formula  case  functional  electrons lost by Cs according to Bader charge analysis [e]  Cs magnetic moment (Hirshfeld) [Bohr magnetons]  total magnetisation [Bohr magnetons]  minimum Cs–S separation [Å]  minimum Cs–Hf separation [Å]
single Cs atom on freestanding 1T-HfS2 monolayer with one S vacancy in the top S layer  adsorbed from above  r²SCAN+rVV10  0.87  0.08  1  3.95  4.28